Simulation summary

r2SCAN+rVV10 predicts that the etch step (*Ge)(*GeH)2Ge(OH) + HF(g) → (*Ge)(*GeH)GeF(OH) + *GeH2 (HF breaking the Ge-Ge chain bond) on H/Ge(110) at a coverage of one H on every top-layer Ge atom (supercell cross-section 1.36 nm²) has a length of the new Ge-F bond in the product of 1.78 Å and a length of the new Ge-H bond in the product of 1.53 Å.
HSE06-D3(BJ)//r2SCAN+rVV10 predicts that the reaction WF5* → WF4* + F* (further dissociation; following WF6 → WF5* + F*; the grafted W is bonded to three N of the surface) on bare β-Si3N4(0001) (1.50 nm² cell) (remark: not checked against measurements; the starting surface has a lower form) has an activation barrier of 0.75 eV and a reverse barrier of 2.82 eV.
r2SCAN+rVV10 gives the band of the rock of CH3 bonded to C (mixed with the Si-O stretch of O bonded to Mo and Si; Mo-O stretch of O bonded to Mo and Si; the lower in wavenumber of 2 such; one mode per cell) at the reacting site after the step O-MoCl4* + AlEt3 → O-MoEtCl3* + AlEt2Cl (earlier: MoCl5 binds at O-H and loses Cl as HCl) on (101) surface of α-cristobalite SiO₂ with 4.9 Q³ silanols/nm² (supercell cross-section 1.6 nm²) (remark: such values missed their lab check in r2SCAN+rVV10; the product may have lower forms) a harmonic wavenumber of 921 cm-1.
r2SCAN gives a Ga atom (bonded to 4 O; 3.17 Å from the defect) at an O vacancy (charge +2; the missing O was bonded to 3 Ga; nearest metals Ga at 2.0 Å, Ga at 2.2 Å, Ga at 2.3 Å, Ga at 3.2 Å and In at 3.5 Å) in amorphous In-Ga oxide (In:Ga = 1:1) (remark: not checked against measurements; a learned potential made the glass; without the cell's charged background, about 0.2 eV higher per unit of positive charge; with the core hole its sign may differ) an initial-state Ga 1s binding-energy shift (relative to its element's mean in the defect-free film) of 0.60 eV and an initial-state Ga 1s binding-energy shift (relative to the same atom without the defect) of 0.13 eV.
r2SCAN predicts that an unsupported 1.24-nm-thick nanosheet with (10-10) faces, made of ditantalum nitride (Ta₂N) (#164) (14 atomic layers, symmetric Ta termination, as-cut d12 = 0.89 Å to the subsurface Ta layer) (remark: magnetic here, unlike the bulk, perhaps spuriously) has a relaxed interlayer spacing (layers 1 and 2 from the top) of 0.791 Å, a relaxed interlayer spacing (layers 2 and 3 from the top) of 0.852 Å and a relaxed interlayer spacing (layers 3 and 4 from the top) of 0.899 Å.
TASK on r2SCAN+rVV10 geometries gives a ferroelectric o-phase (Pca21) Hf₀.₅Zr₀.₅O₂ (001) layer between two grounded Ti-terminated TiN (111) contacts (8 cation planes thick, ordered alloy, rock-salt TiN strained to fit the film, abrupt single-domain model, polarization counted from cubic fluorite, with 1/2 N added for each outermost cation at its top interface, at the bottom electrode) (remark: the same calculation in r2SCAN+rVV10 missed its lab check; a band edge is near the Fermi level in r2SCAN+rVV10, so carriers may spill into the film; electrons in the film probably pin an interface's barrier; includes any change in the interface's bonding) a change in the electron barrier on polarization switching (pointing away from the electrode minus toward it) of 0.55 eV.
LAK on r2SCAN geometries gives an In atom (bonded to 5 O and 1 H; to 5 O without the defect; 2.31 Å from the defect) at an O vacancy with one H 2.6 Å away (charge -1; as H on metal; the missing O was bonded to 3 In; the metals nearest to the vacant site are In at 1.6 Å, In at 2.2 Å, In at 2.5 Å, In at 2.8 Å and Ga at 3.0 Å) in amorphous In-Ga oxide (In:Ga = 3:1) (remark: such values missed their lab check, which had only other elements; a learned potential made the glass; it may ionize in a larger cell; metals trap two of the electrons, and in HSE06 such forms are almost never as stable as charge +1) a quadrupole coupling C_Q of ¹¹⁵In of 294 MHz.
r2SCAN+rVV10 gives Ga₂Se₃ (monolayer, structure type α-In₂Se₃) (in a form with both metals fourfold, on the polar form's lattice) (remark: not checked against measurements) an energy relative to the polar form of 35.32 meV per 5-atom cell.
HSE06 predicts that a Sc–H defect pair (Sc_Hf–Hᵢ) in m-hafnium dioxide (ground-state configuration in each charge state) (remark: the pair may not be bound; not checked against measurements) has a transition level above the valence band top at a hydrostatic volume change of -1.5% (0/-2) of 4.426 eV, a transition level above the valence band top at a hydrostatic volume change of +1.5% (0/-2) of 4.338 eV, a transition level above the valence band top at +2% biaxial strain in the (001) plane (0/-2) of 4.285 eV, a transition level above the valence band top at -1% strain under uniaxial stress along [100] (0/-2) of 4.429 eV and a transition level above the valence band top at +1% strain under uniaxial stress along [100] (0/-2) of 4.317 eV.
r2SCAN+rVV10 predicts that polar orthorhombic (Pca21) Hf₀.₅Zr₀.₅O₂ with Sc on 9.38% of the cation sites and P on 9.38% of the cation sites (zero stress, single Hf₁₃Zr₁₃Sc₃P₃O₆₄ SQS, single domain, axis 1 ∥ long axis, axis 3 ∥ P (fluorite reference)) (remark: not checked against measurements) has an elastic constant C44 of 69 GPa, an elastic constant C55 of 55 GPa and an elastic constant C66 of 80 GPa.
PBEsol + non-self-consistent spin-orbit coupling on rescaled r2SCAN geometries predicts that an unsupported 3.96-nm-thick nanosheet with (010) faces, made of zirconium disilicide (ZrSi₂) (#63) (slab of 26 atomic layers cleaved to leave Si 2.14 Å above the underlying Zr plane on each face) has a density of states at the Fermi level of 0.323 states/(eV atom).
r2SCAN+rVV10 gives w-BeO:Mg with Mg at 4.17% of cation sites (σ = 0, Be₄₆Mg₂O₄₈ SQS (one configuration), homogeneous P reversal, wurtzite → h-BN-like → inverted wurtzite) (remark: not checked against measurements) a switching barrier of 285.3 meV per formula unit and an energy of the reversed state relative to the start, with the dopants left in place of 0.0 meV per formula unit.
rev-vdW-DF2 predicts that the reaction RhCp(CO)2* → Rh(cyclo[CCHCHCHCH])(CO)2* + H* on Rh(211) precovered with 7.3 CO per nm² (cell cross-section 1.78 nm^2) (remark: the barrier may be too high, as the path starts above the reactants' lowest state) has a C-H distance in the transition state (breaking bond) of 1.59 Å, a magnitude of the transition state's imaginary frequency (rigid slab) of 722 cm-1, a net Bader charge on the adsorbate in the transition state of -0.04 e and a zero-point correction to the forward barrier of -0.13 eV.
PBEsol predicts that the band of the bend of SnH bonded to three Si (2 modes per cell) at the reacting site before the step H* + H* → H2(g) (at the two atoms of one dimer (Si-H and Sn-H)) on otherwise clean Si(001)-2×1 (2.4 nm² cell) (remark: not checked against measurements; rough, from few k-points) has an infrared intensity (per cell, summed over both in-plane directions) of 790 km/mol.
RPBE on rescaled rev-vdW-DF2 geometries gives a substitutional Ag impurity at a lattice site 5.2 Å beneath the (111) surface of Mo (remark: the same calculation in rev-vdW-DF2 missed its lab check on pure metals) a substitution energy (Ag taken from solid Ag, Mo returned to solid Mo) of 2.27 eV.
r2SCAN ΔSCF on HSE06 geometries gives an O atom (bonded to 2 Si at 1.60 to 1.61 Å with an angle of 150°; 3.1 Å from the defect's centre; 3.6 Å into the amorphous SiO2 from the interface at the Si face (0001) of 4H-SiC) at an O vacancy with added 2 H (charge 0; 1.0 Å into the amorphous SiO2 from the interface at the Si face (0001) of 4H-SiC) in a stack of SiO₂ on polar 4H-SiC surfaces (remark: atoms' shifts narrowly missed their lab check; one small model of the interface) a core-level O 1s binding-energy shift (relative to the same atom without the defect) of -0.15 eV.
LAK on r2SCAN geometries gives ZnO (P63mc) with V on 6.25% of the Zn sites (2.6×10²¹ cm⁻³) (periodic array of neutral dopants, at the undoped r2SCAN lattice, no spin-orbit coupling) (remark: not checked against measurements; the Fermi level is uncertain) a Fermi level above the conduction band edge of 1.606 eV.
rev-vdW-DF2 gives boron-assisted abstraction IrF₆* + B* → IrF₅* + BF* on Ir(211) precovered with 3.7 B per nm² (cell cross-section 1.09 nm^2) (remark: the barrier may be too high, as the path starts above the reactants' lowest state) a Ir-F distance in the transition state (breaking bond) of 2.08 Å, a F-B distance in the transition state (forming bond) of 2.35 Å, a magnitude of the transition state's imaginary frequency (rigid slab) of 29 cm-1, a net Bader charge on the adsorbate in the transition state of -1.37 e and a zero-point correction to the forward barrier of -0.02 eV.
HISS gives V_O–N complex near the a-Al₂O₃/a-InGaZnO₄ interface (in the amorphous InGaZnO₄, 6.6 Å away from interface 2) (remark: one site in one model; a lower structure may be missing; the defect moves or rebonds away from this site; includes a wider rearrangement of the stack; an unsure charge correction; not checked against measurements) a binding energy (positive if bound) relative to a free N atom (Fermi level at the VBM of amorphous InGaZnO4) of 10.55 eV and a binding energy (positive if bound) relative to a free N atom (Fermi level at mid-gap of amorphous InGaZnO4) of 5.22 eV.
r2SCAN gives a Ga–vacancy defect pair (Ga_Si–v_Si) in 4H-silicon carbide (#186) (both defect sites at hexagonal (h) Si positions, net magnetization 1 μB in charge state 0 and 2 μB in charge state -1, with charge state -1 in a metastable structure) (remark: the same atoms are lower as another defect; may be a broken-symmetry spin state; the spin is unsure; the pair isn't bound at some charges; such values missed their lab check) an emission width at 0 K (electron capture at charge 0) of 0.32 eV.
harmonic transition-state theory on r2SCAN+rVV10//rev-vdW-DF2 predicts that the reaction Ru(dmbd)(CO)3* → Ru(CH3C(CH2)C(CH2)CH2)(CO)3* + H* on Ru(10-15) precovered with 1.2 dmbd per nm² (1.69 nm² cell, dmbd: 2,3-dimethylbutadiene) (remark: the same calculation in rev-vdW-DF2 missed its lab check on clean surfaces' barriers; may be too fast, as any rise to the separated fragments isn't counted) has a log10 of the reaction probability per collision from the gas (300 °C, if the layer doesn't block it) of 0.0.
r2SCAN on HSE06 geometries gives a Na–Sc defect pair (Na_Sr–Sc_Ti) in tetragonal strontium titanium oxide (#140) (charge -1, spin 1/2, about C1 symmetry, nucleus: O with 2 Ti at 1.92 to 2.01 Å and 2 Sr at 2.65 to 2.71 Å, 2.7 Å from the atom with the most spin) (remark: this charge is never the stable one; some of the distortion may be the host's own; in a test radical the isotropic part was over 25% off the all-electron value) an isotropic ¹⁷O hyperfine coupling a of -7.35 MHz and an axial ¹⁷O hyperfine coupling b (A∥ = a + 2b) of -8.30 MHz.
PBEsol + non-self-consistent spin-orbit coupling on rescaled r2SCAN geometries gives an unsupported 1.77-nm-thick nanosheet with (111) faces, made of ruthenium monosilicide (RuSi) (#221) (21-atomic-layer slab, Si termination on both surfaces, 300 K, current ∥ [10-1]) (remark: not checked against measurements) a ratio to the bulk's conductivity (at the same constant relaxation time) of 0.774.
HSE06 on r2SCAN geometries gives an O atom (bonded to 2 In and 1 Ga; 2.02 Å from the defect) at interstitial H (charge -1; as a hydroxyl; nearest metals In at 2.8 Å, In at 2.9 Å, Ga at 2.9 Å, In at 3.0 Å and In at 3.1 Å) in indium gallium oxide (amorphous, 2 In per 1 Ga) (remark: such values missed their lab check; a learned potential made the glass; metals trap two of the electrons, and in HSE06 such forms are almost never as stable as charge +1; includes a lasting rearrangement of the glass) a quadrupole coupling C_Q of ¹⁷O of 4.27 MHz.
r2SCAN+rVV10 gives vacancy-compensated Be-doped ZrO₂ in the antipolar Pbca structure, 3.12% Be on cation sites, 1.56% V_O on O sites (epitaxial constraint: polar phase (001), biaxial strain -2%, orientation of lowest energy for this phase, 1 SQS, Zr₃₁BeO₆₃) a volume per cation site of 33.81 Å³ and a mean in-plane stress (positive if tensile) of 1.1 GPa.
r2SCAN gives diffusion of the pair of substitutional P and a vacancy on Ni sites along the (110) twin boundary in MnP-type NiSi (remark: not checked against measurements; a path might leave an antisite behind) a migration barrier (along [001]) of 2.12 eV and a migration barrier (along [1-10]) of 2.12 eV.
HISS predicts that a V_N–H complex near the Si(001)/Si₃N₄ interface (in the amorphous Si₃N₄, 2.1 Å away from interface 1) (remark: one site in one model; one charge is only metastable; includes a wider rearrangement of the stack; the defect moves or rebonds away from this site; the same calculation in HSE06 missed its lab check) has a transition level above valence band of Si (+1/0) of -2.38 eV and a transition level above valence band of Si (0/-1) of 2.72 eV.
HSE06 gives a Ga–Cu defect pair (Ga_Al–Cuᵢ) in alpha-aluminium oxide (charge 0, spin 1/2, about C3 symmetry, nucleus: Cu with 1 Ga at 2.10 Å, 6 O at 2.12 to 2.17 Å and 1 Al at 2.28 Å, part of the defect, 2.1 Å from the atom with the most spin) (remark: transition-metal guests' couplings missed their lab check; this charge is never the stable one; the orbital term is left out, and may be large) an axial ⁶³Cu hyperfine coupling b (A∥ = a + 2b) of 79.9 MHz.
r2SCAN+rVV10 predicts that a gain peak (mostly the symmetric B-H stretch of BH2 bonded to Si) in the infrared difference spectrum (after less before, reacting groups only, field normal to the surface, 20 cm-1 line width) of the step BH3(g) → BH2* + H* (at the two atoms of one dimer (bare Si and bare Si)) on clean Si₀.₂₅Ge₀.₇₅(001)-2×1 (supercell cross-section 2.5 nm²) (remark: the product may have lower forms) has a harmonic wavenumber of 2557 cm-1.
optB86b-vdW on r2SCAN geometries gives Ca on the Co site in cobalt disilicide (CoSi₂) (#225) (remark: not checked against measurements) a solution energy (against bulk Ca and bulk Co) of 4.73 eV.
r2SCAN gives an O atom (bonded to 2 Ga and 1 Zn; 3.71 Å from the defect) at an O vacancy holding two H (charge 0; as two H on metals; the missing O was bonded to 2 Ga and 1 Zn; nearest metals Ga at 1.8 Å, Ga at 1.9 Å, Zn at 2.4 Å, Zn at 2.6 Å and Ga at 3.4 Å) in gallium zinc oxide (amorphous, 1 Ga per 1 Zn) (remark: such values missed their lab check; a learned potential made the glass; includes a lasting rearrangement of the glass) a quadrupole coupling C_Q of ¹⁷O of 5.69 MHz and a field-gradient asymmetry η of 0.75.
r2SCAN+rVV10 gives the short-circuited TiN(111)/wz-Al₀.₆₇Sc₀.₃₃N(0001)/TiN(111) heterostructure with each electrode terminated by its Ti plane (8 cation planes thick, ordered alloy with zigzag chains of the rarer cation, rock-salt TiN strained to fit the film, abrupt single-domain model, with Sc in place of all the outermost cations at its top interface, polarized away from the top interface, planes counted from the interface that the polarization points away from) (remark: not checked against measurements; the electrode is strained by up to 5.6%) a mean cation Bader charge in cation plane 7 of 2.22 e and a mean cation Bader charge in cation plane 8 of 1.71 e.